r2SCAN+rVV10 predicts that KTaCl6 [C2/c, monoclinic] has a V/N of 25.9 Å3/atom.
r2SCAN gives Mg(ClO4)2 [R-3, rhombohedral] a net magnetization of 0.00 μB per atom.
r2SCAN+rVV10 gives Ga4SnTeSe4 [R3m, rhombohedral] a V/N of 27.1 Å3/atom.
r2SCAN+rVV10 predicts that LiCaAs [Pnma] has an enthalpy of formation of -1.24 eV atom⁻¹.
PBE predicts that Ho3Al11 [Immm, orthorhombic] (remark: 4f moments left out) has a net magnetization of 0.00 μB per atom.
r2SCAN gives Mn2RhGe [P4/mmm, tetragonal] a maximum local moment m_max of 3.75 μB, a magnetization of 0.00 T, an unsigned degree of spin polarisation at EF of 0.0 % and a magnetic energy difference ΔE = E_other − EFM (lowest-energy other order) of -59.1 meV per magnetic atom.
r2SCAN+rVV10 predicts that ZrSeS [P-3m1, trigonal] has a calculated density of 4.63 g/cc, a decomposition energy ΔEd (compound minus competing phases) of 6 meV atom⁻¹ and a cohesive energy of 5.60 eV atom⁻¹.
r2SCAN predicts that MnThBr6 [R3] (remark: the magnetic order is undecided) has a maximum local moment m_max of 4.51 μB, a magnetization of 0.00 T and a magnetic energy difference ΔE = E_other − EFM (lowest-energy other order) of 0.0 meV per magnetic atom.
r2SCAN+rVV10 gives Tl2CuTaSe4 [Fddd, orthorhombic] a net magnetization of 0.00 μB per atom.
r2SCAN+rVV10 gives NbTe4 [P4/mcc] a calculated density of 6.81 g/cc, a decomposition energy ΔEd (compound minus competing phases) of 18 meV atom⁻¹, a cohesive energy of 3.72 eV atom⁻¹ and an electronic density of states at the Fermi level N(EF) of 0.29 per eV per atom.
r2SCAN gives L12 Pt3Pb [Pm-3m, cubic] a shear elastic modulus of 46.8 GPa and a Young's modulus of 130 GPa.
r2SCAN predicts that CoRhF6 [R-3, rhombohedral] (no spin) has an enthalpy of formation of -1.96 eV atom⁻¹.
r2SCAN predicts that Sc3Rh5B2 [P4/mbm, tetragonal] has a bulk elastic modulus of 189 GPa.
r2SCAN+U gives Li2AlCrO4 [Pc, monoclinic] a calculated density of 3.83 g/cc.
r2SCAN gives Gd4PdAs4 [R3m, rhombohedral] (remark: the magnetic order is undecided) a maximum local moment m_max of 7.04 μB, a magnetization of 0.00 T, an unsigned degree of spin polarisation at EF of 0.0 % and a magnetic energy difference ΔE = E_other − EFM (lowest-energy other order) of -3 meV per magnetic atom.
r2SCAN+rVV10 predicts that CsTlPbO4 [P2/m] has an enthalpy of formation of -1.13 eV atom⁻¹.
r2SCANh predicts that Cs2Hf4O9 [C2/m, monoclinic] has a net magnetization of 0.00 μB per atom.
the RPA on formation and cohesion (on PBEsol's orbitals) predicts that IrBe2 [Cmcm, orthorhombic] has a formation energy from exact exchange plus RPA correlation (EXX+RPA) of -0.60 eV atom⁻¹.
DD-r2SCANH with spin-orbit coupling gives BiF3 [Ama2] a smallest vertical gap relative to the band gap Eg, both from DD-r2SCANH of 0.00 eV.
r2SCAN predicts that Li2CoZrO4 [I-4m2, tetragonal] has a V/N of 9.6 Å3/atom.
r2SCAN+rVV10 predicts that Tl2Cu3O4 [Cmmm] has a shear elastic modulus of 20.1 GPa and a Young's modulus of 54.2 GPa.
r2SCAN predicts that Th2B2C3 [Pnnm] has a calculated density of 9.02 g/cc, a decomposition energy ΔEd (compound minus competing phases) of -23 meV atom⁻¹, a cohesive energy of 7.27 eV atom⁻¹ and an electronic density of states at the Fermi level N(EF) of 0.18 per eV per atom.
HSE06 predicts that LiAcSiO4 [I-4] has a V/N of 13.2 Å3/atom.
PBEsol+DMFT at 600 K, paramagnetic gives cubic KMnCl3 a largest equal-time local moment ⟨m_z²⟩^(1/2) from dynamical mean-field theory (DMFT) of 4.85 μB, a max. long-lived local moment mz (DMFT, PM phase) of 4.8 μB and a paramagnetic bandgap Eg calculated with DMFT of 4.2 eV.
r2SCANh predicts that Li2CdGeO4 [I-42m, tetragonal] has a calculated minimum direct band gap of 3.93 eV, a calculated density of 4.83 g/cc and a decomposition energy ΔEd (compound minus competing phases) of 12 meV atom⁻¹.
PBE gives RuP4 [C2221, orthorhombic] a bulk elastic modulus of 148 GPa.
r2SCAN+U predicts that K2CrReO6 [Fm-3m, cubic] has a V/N of 11.6 Å3/atom.
r2SCAN gives CsCl-type RhZn a V/N of 13.3 Å3/atom.
HSE06 gives ordered Mg0.5Zn0.5O [Cm, monoclinic] a V/N of 11.9 Å3/atom.
a study of an altermagnet's splitting in HSE06 (with r2SCAN's k-mesh correction) gives RbCu2F5 [C2/c, monoclinic] (remark: from a coarse k-mesh) a mean AM spin splitting at the HSE06 level of 0.066 eV.
r2SCAN+rVV10 predicts that CsGaCrF6 [P41, tetragonal] has a maximum local moment m_max of 3.08 μB, a magnetization of 0.33 T and a magnetic energy difference ΔE = E_other − EFM (lowest-energy other order) of 1.2 meV per magnetic atom.
HSE06 predicts that LaYN2 [R-3m] has a calculated minimum direct band gap of 1.12 eV.